Computed values

Calculations on Na2H2OS (space group Pm, monoclinic) with GGA-PBE yield a mean distance from the Na site to its first shell of neighbours of 2.341 Å.